Computed values

wurtzite ZnO alloyed with Na and In at 16.7% and 16.7% of the cation sites, respectively, fully relaxed, one Zn32Na8In8O48 SQS, uniform switching through the layered hexagonal (P6_3/mmc) structure; r²SCAN+rVV10 (remark: this method missed its lab check; real films switch at far lower fields); intrinsic Ec from the steepest slope of the path (forward) 5.5 MV/cm; backward-switching intrinsic Ec, from the steepest gradient of the energy–polarization path 5.4 MV/cm
wurtzite AlN alloyed with Zn and Ge at 12.5% and 12.5% of the cation sites, respectively, fully relaxed, one Al36Zn6Ge6N48 SQS, uniform switching through the layered hexagonal (P6_3/mmc) structure; r²SCAN+rVV10 (remark: this method missed its lab check; real films switch at far lower fields); intrinsic Ec from the steepest slope of the path (forward) 36.4 MV/cm; backward-switching intrinsic Ec, from the steepest gradient of the energy–polarization path 35.7 MV/cm